[r²SCAN+rVV10] glassy SiO2, one HF molecule, static geometry at the minimum-energy site of one simulation cell, centre 2.57 Å from the closest atom of the guest-free glass, closest contact H···O = 1.66 Å (remark: a learned potential made the glass): total Bader charge of the molecule = -0.04 e, molecular bond length d = 0.952 Å, maximum displacement magnitude among the glass matrix atoms = 0.09 Å, glass deformation energy E_def = 0.07 eV
[HSE06 on r²SCAN geometries] amorphous InGaZnO4 generated with a cooling rate of 270 K/ps, O atom (bonded to 1 In, 1 Ga and 1 Zn; 2.97 Å from the defect) at interstitial H (charge +1; as a hydroxyl; nearest metals Zn at 2.5 Å, Ga at 2.6 Å, In at 2.6 Å, Zn at 2.9 Å and In at 3.1 Å) (remark: such values missed their lab check; a learned potential made the glass): ¹⁷O C_Q = -3.93 MHz